Computed values

Crystal	Symmetry	Functional	Result
LaPtBiO<sub>6</sub>	P312	MACE-MPA-0 (machine-learned potential)	shear modulus (Hill average) 36.64 GPa; Young's modulus (Hill average) 99.41 GPa; elastic constant C11 183.5 GPa; elastic constant C12 108.3 GPa; elastic constant C13 86.88 GPa; elastic constant C33 133.5 GPa
Sc<sub>2</sub>In<sub>3</sub>GaN<sub>6</sub>	C2/m	PET-OMAD-S (machine-learned potential)	volume 12 Å³ per atom